Calculated properties

Formula	Space group	Theory	Computed layer band gap [eV]
SrVI$_{4}$	No. 12	hybrid DFT (HSE06)	3.83